ordered AgTa0.5Nb0.5O3 [R-3, #148] by r²SCAN -> lowest zone-center optical phonon frequency (negative if imaginary) -128.1 1/cm, mean high-frequency relative permittivity 6.491, long-wavelength refractive index n∞ averaged over polarisation directions 2.548
PtRu [P4/mmm, #123], (001)-plane biaxial strain: +1.6% by PET-OMAD-S (machine-learned potential) -> lowest zone-center optical phonon frequency (negative if imaginary) 158.1 1/cm
arsenious oxide, freestanding sheet by SevenNet-0+D3(BJ) (machine-learned potential) -> lowest zone-center optical phonon frequency (negative if imaginary) 51.47 1/cm
ordered In0.6Al0.4P [R3m, #160] by MACE-MPA-0 (machine-learned potential) -> lowest zone-center optical phonon frequency (negative if imaginary) 44.16 1/cm
hexagonal cadmium(II) telluride [P6_3mc, #186], +1.6% biaxial (0001) strain at constant perpendicular cell length by SevenNet-l3i5+D3(BJ) (machine-learned potential) -> lowest zone-center optical phonon frequency (negative if imaginary) 25.50 1/cm
NiSbTe4 [P2/m] by PET-OMat-S (machine-learned potential) -> lowest zone-center optical phonon frequency (negative if imaginary) 30.43 1/cm
GeNiPt [P3m1, #156] by PET-OMat-S (machine-learned potential) -> lowest zone-center optical phonon frequency (negative if imaginary) 71.09 1/cm
GeO2Zn [P4mm, #99] by rev-vdW-DF2 -> lowest zone-center optical phonon frequency (negative if imaginary) 56.61 1/cm
B1 aluminium nitride, [111] axis strained uniaxially by +1% by SevenNet-l3i5 (machine-learned potential) -> lowest zone-center optical phonon frequency (negative if imaginary) 372.1 1/cm
GaSb2Tl [P-4m2, #115] by vdW-DF-cx -> lowest zone-center optical phonon frequency (negative if imaginary) 21.80 1/cm
CoFe2Pd [P4/mmm, #123] by PET-OMat-S (machine-learned potential) -> lowest zone-center optical phonon frequency (negative if imaginary) 111.1 1/cm
anatase titanium(IV) oxide by rigid-ion Morse (force field) -> lowest zone-center optical phonon frequency (negative if imaginary) 258.1 1/cm
AsBr8Ta [P2/m, #10] by PBE+D3(BJ) -> lowest zone-center optical phonon frequency (negative if imaginary) -57.98 1/cm
O2PrSTi [P4/mmm, #123] by MACE-MPA-0 (machine-learned potential) (remark: not the ground state) -> lowest zone-center optical phonon frequency (negative if imaginary) -184.7 1/cm
Co6MoNb [P-6m2, #187] by PET-OMat-S (machine-learned potential) -> lowest zone-center optical phonon frequency (negative if imaginary) 123.0 1/cm
As3GaInSc [P3m1, #156] by SevenNet-0 (machine-learned potential) -> lowest zone-center optical phonon frequency (negative if imaginary) 42.94 1/cm
Ge3Ni4Pt4Ti5 [Pm, #6] by MACE-MPA-0 (machine-learned potential) -> lowest zone-center optical phonon frequency (negative if imaginary) 48.94 1/cm
ordered Rb0.5Li0.5BiO2 [C2, #5] by SevenNet-0+D3(BJ) (machine-learned potential) -> lowest zone-center optical phonon frequency (negative if imaginary) 33.58 1/cm
tungsten digermanide [I4/mmm, #139], at 1.5 GPa by GGA-PBE -> lowest zone-center optical phonon frequency (negative if imaginary) 165.0 1/cm
Co2Mn [P-3m1, #164], at 7.5 GPa by LDA -> lowest zone-center optical phonon frequency (negative if imaginary) 138.7 1/cm
tantalum disulphide, freestanding sheet, isotropic in-plane strain of +0.75% by GGA-PBE -> lowest zone-center optical phonon frequency (negative if imaginary) 214.0 1/cm
indium mononitride [F-43m, #216], [111] axis strained uniaxially by +2% by PET-OMat-S (machine-learned potential) -> lowest zone-center optical phonon frequency (negative if imaginary) 421.5 1/cm
A15 Mo3Si [Pm-3n] by PET-OMat-S (machine-learned potential) -> lowest zone-center optical phonon frequency (negative if imaginary) 132.3 1/cm
ordered CdGe0.5Si0.5O3 [R3, #146], [0001] axis strained uniaxially by +2.4% by GGA-PBEsol -> lowest zone-center optical phonon frequency (negative if imaginary) 105.7 1/cm, mean high-frequency relative permittivity 4.518, long-wavelength refractive index n∞ averaged over polarisation directions 2.126, Δn (ne − no) 0.093
cubic perovskite potassium metatantalate, (111)-plane biaxial strain: +0.8% by MACE-MPA-0 (machine-learned potential) -> lowest zone-center optical phonon frequency (negative if imaginary) -81.12 1/cm
L10 NiPt [P4/mmm, #123] by r²SCAN -> lowest zone-center optical phonon frequency (negative if imaginary) 176.9 1/cm
strontium titanium trioxide [Amm2, #38], [100] axis strained uniaxially by +1.6% by GGA-PBEsol -> lowest zone-center optical phonon frequency (negative if imaginary) -153.1 1/cm, long-wavelength refractive index n∞ averaged over polarisation directions 2.512 [experimental value: unstrained SrTiO3 (Pm-3m): refractive index 2.3853 (at 640 nm)]
BInSb2 [P-4m2, #115] by PET-MAD-S 1.6 (machine-learned potential) -> lowest zone-center optical phonon frequency (negative if imaginary) 71.99 1/cm
ordered KTa0.5Nb0.5O3 [P4/mmm, #123], [001] axis strained uniaxially by +2.4% by GGA-PBE -> lowest zone-center optical phonon frequency (negative if imaginary) -278.5 1/cm
HfZrN2 [P4/mmm], +1.6% biaxial strain in the (001) plane by GGA-PBE -> lowest zone-center optical phonon frequency (negative if imaginary) 166.6 1/cm
La2RuAlO6 [P4/mmm] by PET-OMat-S (machine-learned potential) -> lowest zone-center optical phonon frequency (negative if imaginary) -72.62 1/cm
F6InY [P4/mmm, #123] by GGA-PBEsol -> lowest zone-center optical phonon frequency (negative if imaginary) 35.95 1/cm, mean high-frequency relative permittivity 2.081, long-wavelength refractive index n∞ averaged over polarisation directions 1.443, Δn (ne − no) -0.006